Calculated properties

Within r²SCAN+rVV10, monoclinic ordered ZnSiAs0.5P1.5 (20-1) [C2] is found to have a surface energy of 1.17 J/m2. Within r2SCAN, orthorhombic Ca2Pd4Ga3 (101) [Cmce] is found to have a surface energy of 1.07 J/m2. Within r2SCAN, orthorhombic Y3Si5 (133) [Fdd2] is found to have a surface energy of 1.05 J/m2. monoclinic PdGeTe4 (100) [P2/m] was studied in r²SCAN+rVV10, where its surface energy equals 0.32 J/m2. tetragonal Ba11Sr4LaO16 (001) [I4/mmm] was studied in r2SCAN, where its surface energy equals 0.40 J/m2. rhombohedral Na2Ba2Mg15 (10-10) [R-3m] was studied in r²SCAN+rVV10, where its surface energy equals 0.79 J/m2. tetragonal ZrPd6Zn (100) [P4/mmm] was studied in r2SCAN, where its surface energy equals 1.61 J/m2. monoclinic AgSn2As3 (13-1) [Cc] was studied in RPBE, where its surface energy equals 0.37 J/m2. orthorhombic Ti3Ni2 (001) [Pmmm] (no spin) was studied in r2SCAN, where its surface energy equals 2.02 J/m2. monoclinic Li4Ca3Si2N6 (001) [C2/m] was studied in r2SCAN, where its surface energy equals 1.16 J/m2. Within r²SCAN+rVV10, tetragonal Pb18TiGeO22 (001) [I4] is found to have a surface energy of 0.26 J/m2. rhombohedral LaMg2Ni9 (11-20) [R-3m] was studied in r2SCAN, where its surface energy equals 1.81 J/m2. monoclinic HfZr4N (100) [C2/c] was studied in r2SCAN, where its surface energy equals 1.96 J/m2. orthorhombic Si2Se (010) [Cmcm] was studied in r²SCAN+rVV10, where its surface energy equals 0.15 J/m2. Within r2SCAN, monoclinic ThCu2Ge2 (201) [C2/m] is found to have a surface energy of 1.06 J/m2. Within r2SCAN, the (121) surface of Ba2Pd5Sn3 [Ibam] is found to have a surface energy of 0.86 J/m2. Within r2SCAN, trigonal K2TeO3 (0001) [P-3] (remark: may be polar) is found to have a surface energy of 0.56 J/m2. The (11-26) surface of Li2ZrTeO6 [R3] was studied in r2SCAN, where its surface energy equals 1.43 J/m2. Within r2SCAN, orthorhombic BaAu (210) [Pnma] is found to have a surface energy of 0.47 J/m2. monoclinic Ti5Ta2Nb5 (11-2) [C2/m] was studied in r2SCAN, where its surface energy equals 2.23 J/m2. hexagonal ScNi6Ge4 (10-11) [P-6m2] (no spin) was studied in r2SCAN, where its surface energy equals 1.57 J/m2. Within r2SCAN, cubic La2Rh6P (311) [Fm-3m] is found to have a surface energy of 1.74 J/m2. hexagonal Hf10Ga3Sb3 (10-10) [P-62m] was studied in r2SCAN, where its surface energy equals 1.64 J/m2. Within r2SCAN, the (11-22) surface of CaSmGa [P63/mmc] is found to have a surface energy of 1.03 J/m2.